Computed values

HISS predicts that monoclinic BeTe2Zn(010) [No. 8] (slab thickness = 8.2 Å) has a theoretical minimum direct band gap of 3.422 eV.